We ran r2SCAN+rVV10 on a Si dangling bond (backed by three O) near the interface of SiO2 on Si(110) (4.3 Å into the amorphous SiO2 from interface 2, total charge 0, reaction: Si• + H2 → Si-H + H) (remark: one path at one site in one model; the reactants have a lower arrangement; the same calculation in HSE06 missed its lab check) and found that its ETS − EIS is 0.22 eV. When Li on Zn's site next to Sn on Ga's site in InGaZnO4 in P2/m (with its cations ordered, in its lowest form at each charge) is calculated with HSEsol (remark: the pair may not be bound; the supercell may bias an open shell's anisotropy; not checked against measurements), the slope of defect formation energy vs. (001) biaxial tensile strain, charge state +2, Fermi level at VBM is 64 meV/% and the strain derivative of the defect formation energy under uniaxial tension along [100], charge state +2, Fermi level at the VBM is -2 meV/%. When an In atom (neighbours O at 2.07, 2.09, 2.21 and 2.37 Å; H at 1.78 Å; nearest metal Zn at 3.15 Å; 1.78 Å from the defect) at an O vacancy holding two H (charge 0; as two H on metals; the missing O was bonded to 3 In and 1 Zn; nearest metals In at 2.1 Å, In at 2.2 Å, Zn at 2.3 Å, In at 3.1 Å and In at 3.2 Å) in non-crystalline In–Ga–Zn oxide with [In]:[Ga]:[Zn] = 10:1:1 is calculated with LAK ΔSCF on r2SCAN geometries (remark: not checked against measurements; a learned potential made the glass), the core-electron binding energy shift ΔCEBE of In 3d from the In mean in the defect-free film is -0.19 eV. We ran a mean-field microkinetic model on RPBE//rev-vdW-DF2 (worse than guessing on published processes) on RhSi growth on the Si-terminated (011) surface of MnP-type RhSi (lattice parameters b < a < c) by thermal ALD with [RhCl(PF3)2]2 first and SiH3N(CH3)2 second (doses: 10 Pa for 2 s then 100 Pa for 10 s, with 5 s purges) (remark: this model missed its lab check; growth from the precursor alone may be false; some by-products' volatility is assumed; saturation is unsure, as dense layers rebuild the surface; no growth of RhSi; that may be false, as this functional puts deposition too far uphill) and found that its net Rh deposition per ALD cycle at 100 °C is 0.00 atoms/nm², its net Si deposition per ALD cycle at 100 °C is 0.00 atoms/nm², its net Rh deposition per ALD cycle at 200 °C is 0.00 atoms/nm² and its net Si deposition per ALD cycle at 200 °C is 0.00 atoms/nm².